Computed values

H_i near the Al2O3/GaAs(001) interface with As termination, 7.3 Å into the GaAs from interface 2, the lower As-terminated (001) face of GaAs against Al2O3, bonded to 1 As + 1 Ga at charge +1, bonded to 1 Ga at charge -1 by DFT-r2SCAN (remark: one site in one model; shallow levels aren't counted; its depth differs with its charge) → stable charge with the Fermi level at the VBM of GaAs 1 e, stable charge with the Fermi level at the CBM of GaAs -1 e